Compound	Symmetry	Functional	Mean atomic volume [Å^3/atom]
Al3P2As	P63mc, no. 186	GFN1-xTB (tight binding)	21.4